First-principles data

According to PBEsol, Cs4MnAs2Cl12 (R-3m) (+1.5% uniaxial strain along [1-100], other dimensions held) has a calculated bandgap energy of 1.71 eV.
According to PBEsol, ordered In0.25Al0.75P (Pm) (at 0.5 GPa) has a calculated bandgap energy of 1.45 eV.
At the GW (G0W0@PBE) level, Ca3PSb (Pmm2) (-0.75% biaxial strain in the (010) plane) shows a calculated bandgap energy of 1.01 eV.
According to LDA, Zn3S2Se (I-4m2) (-1.5% biaxial strain in the (001) plane, other dimensions held) has a calculated bandgap energy of 1.79 eV.